1. loss of a C atom from CCO* to the Ru(0001) surface, leaving CO* + C*: RPBE//rev-vdW-DF2 activation energy from the adsorbed reactant 0.44 eV
2. HCOOH* → HCOO* + H* on Mo(110) precovered with 6.2 O/nm², slab area 1.12 × 10⁻¹⁴ cm² per cell: RPBE//rev-vdW-DF2 (remark: the layer rearranges into a higher form than its reference, and a lower one may exist; the barrier may be too high, as the path starts above the reactants' lowest state) activation energy from the adsorbed reactant 0.22 eV